DFT results

MgHg2ZnTe4 (P-4m2) by BEEF-vdW -> theoretical band gap E$_{g}$ 0.4 eV
VSnO$_{2}$ (R-3m), (11-20) slab, 4.6-Å-thick slab by r2SCAN meta-GGA -> theoretical band gap E$_{g}$ 0.0 eV